At the HSE06 on r2SCAN geometries level, an In atom (bonded to 5 O; 3.36 Å from the defect) at an O vacancy holding one H (charge -1; as H on metal; the missing O was bonded to 2 In and 2 Zn; nearest metals Zn at 1.8 Å, In at 2.1 Å, Zn at 2.1 Å, In at 2.4 Å and Ga at 3.3 Å) in amorphous InGaZnO4 (cooled at 270 K/ps) (remark: such values missed their lab check, which had only other elements; a learned potential made the glass; it may ionize in a larger cell; metals trap two of the electrons, and in HSE06 such forms are almost never as stable as charge +1) shows a ¹¹⁵In quadrupolar coupling constant C_Q of 279 MHz.